Calculated properties

| Compound | Symmetry | Case | Theory | Remark | Result | experiment |
|---|---|---|---|---|---|---|
| intermetallic Ti₂Ir₂Au | P4/mbm | platinum atom occupying an iridium lattice site, 1 of 12 replaced | PET-OMat-S (machine-learned potential) | - | ΔE_sub -0.3 eV | - |
| intermetallic Ti₅Pd | Cmmm | - | r2SCAN+SOC | - | computed band gap 0.0 eV | - |
| HfZr2MoN4 | P3m1 | neutral Hf vacancy, 32-atom cell, from the pure elements | r2SCAN+SOC | doubtful: it includes the strain energy of another functional's geometry | ΔEf 1.8 eV | - |
| tantalum telluride (Ta₂Te₃) | - | selenium atom occupying a tellurium lattice site (site 1 of 3) in a sheet, 1 of 18 replaced | r²SCAN | - | length of lattice vector a 3.565 angstrom; b-axis lattice constant 10.30 angstrom; geometric thickness (center to center of the outermost atoms) 4.166 angstrom; average distance from the impurity site to the 4 nearest atoms 2.700 angstrom; ΔA_atom/A_atom -0.550 % | - |
| ScBr3 | R-3 | sheet, 2 layers | HSE06+D3 | - | valence band maximum below the vacuum level 8.1 eV | - |
| TaNbI6Br2 | C2 | - | HSE06+D3 | - | mixing energy relative to TaI₃Br and NbI₃Br in the C2/m structure -3.198 meV atom⁻¹ | - |
| marcasite-type ruthenium dinitride | - | bromine atom occupying a nitrogen lattice site, 1 of 16 replaced | BEEF-vdW | doubtful: it includes the strain energy of another functional's geometry | ΔE_sub 2.4 eV | - |
| Mg3Sc12Zr | P4/mmm | Cd substituting for Sc (site 2 of 5), 1 in 24 | HSE | - | average DOS within approximately ±0.4 eV of the Fermi level 1.050 states/eV per atom | - |
| Al2O3 | C2/c | (010) surface, 11.5 Å film | r2SCAN+D3(BJ)-ATM | - | surface energy γ 1.9 J/m^2 | Al2O3 (phase not stated): mean surface energy 0.905 J/m² (polycrystal) |
| barium lanthanum antimonide (BaLa₅Sb₆) | C2/m | - | GGA-PBEsol | - | lowest optical-branch frequency at the BZ center (negative for an imaginary mode) 61.37 cm⁻¹ | - |
| indium gallium aluminum phosphide (InGaAlP₃) | Cc | - | GW (G0W0@PBEsol) | - | computed smallest valence-to-conduction band gap at the same k-point 2.370 eV | - |
| intermetallic TiRu₄NiAl₂ | R3̄m | neutral ruthenium-site vacancy (14-fold site), 32-atom cell, μi = μi(pure element) | MACE-MPA-0 (machine-learned potential) | - | ΔEf 1.6 eV | - |
| zirconium platinum germanide (ZrPtGe) | Pnma | (001) surface plane, thickness t = 15.3 Å | HSEsol | - | average DOS within approximately ±0.2 eV of the Fermi level 0.245 states/eV per atom | - |
| Ag3 P1 Se4 | P4̄3n | neutral phosphorus-site vacancy, 32-atom supercell | vdW-DF2 | doubtful: the cell's symmetry or starting geometry may have kept it from a lower structure | total magnetization of the cell 0.992 μ_B; max. atomic spin moment ms 0.163 μ_B | - |
| intermetallic LaAuGa₂Al₄ | P4/mmm | cadmium atom occupying a gallium lattice site, 1 of 8 replaced | MS0 | - | average DOS within approximately ±0.4 eV of the Fermi level 0.241 states/eV per atom | - |
| intermetallic CaLaPdAg | Pm | - | MS0 | - | computed band gap 0.0 eV | - |